DFT results

* Si0.5Ge0.5(100)-(2×1):H surface (initially one H per dimer atom) with HF added at a coverage of 2.4 nm⁻², recoil ejection of SiH2 from the surface, SiH2 launched as a whole with 5.216 eV along the outward normal, its Si having 2 bonds to surface Ge and lying 2.95 Å below the outermost atom, 1.22 nm² surface cell, T = 0 K, single trajectory: r2SCAN molecular dynamics force pulling the SiH2 back (at 145.3 fs) 0.13 eV/Å, force pulling the SiH2 back (at 178.3 fs) 0.15 eV/Å, force pulling the SiH2 back (at 214.3 fs) 0.06 eV/Å, force pulling the SiH2 back (at 253.3 fs) 0.08 eV/Å, force pulling the SiH2 back (at 296.8 fs) 0.08 eV/Å